Calculated properties

compound, symmetry, case, method, remark, result
Al adatom on the La-terminated C15 Al2La(100) surface, -, "ideal cut, lowest-energy termination", RPBE, not checked against measurements; uses lower magnetic states in which it wasn't relaxed; this ideal face wouldn't be stable in equilibrium, "effective formation energy for the stoichiometric composition of the bulk at 300 °C, relative to that bulk 0.05 eV"
Al vacancy on the Al/Lu-terminated (111) surface of L1_2 Al3Lu, -, ideal cut, PBEsol, not checked against measurements; this ideal face wouldn't be stable in equilibrium, "effective formation energy for the stoichiometric composition of the bulk at 300 °C, relative to that bulk 0.94 eV"
Ti vacancy on Al/Ti-terminated L10 TiAl(101), -, ideal cut, PBEsol, not checked against measurements; may include the magnetism of the slab's underside; uses lower magnetic states in which it wasn't relaxed, "effective formation energy for the stoichiometric composition of the bulk at 300 °C, relative to that bulk 0.85 eV"
nickel disilicide (NiSi2), #225, Si vacancy defect, r²SCAN, this method missed its lab check on diffusion in compounds; which defect holds an off-stoichiometry is unsure, "defect formation energy (effective), E_f^eff, for the on-stoichiometry crystal at 300 °C 0.61 eV"
the Al vacancy on Al-terminated P21/m AuAl(001), -, "ideal cut, lowest-energy termination, cell with β = 92°", PBEsol, not checked against measurements; its lowest form is 2 × Al vacancy plus Al on Au's site plus Au on Al's site plus Al adatom; a lower form of the defect may exist; may depend on the cell's size; may not be converged with the cell's size; this ideal face wouldn't be stable in equilibrium, "effective formation energy for the stoichiometric composition of the bulk at 300 °C, relative to that bulk -0.11 eV"
single Ca vacancy at the mixed Ca/Si-terminated CaSi(001) surface (CrB type), -, ideal cut, RPBE, not checked against measurements; its lowest form is Si vacancy plus Si on Ca's site; may not be converged with the cell's size; this ideal face wouldn't be stable in equilibrium, "effective formation energy for the stoichiometric composition of the bulk at 300 °C, relative to that bulk 1.04 eV"
the La vacancy on Si-terminated ThSi2-type LaSi2(112), -, "ideal cut, lowest-energy termination", RPBE, not checked against measurements; this ideal face wouldn't be stable in equilibrium, "effective formation energy for the stoichiometric composition of the bulk at 300 °C, relative to that bulk 0.40 eV"
Ni vacancy on Ni/Si-terminated δ-Ni2Si(101), -, "ideal cut, lowest-energy termination", RPBE, not checked against measurements, "effective formation energy for the stoichiometric composition of the bulk at 300 °C, relative to that bulk 0.30 eV"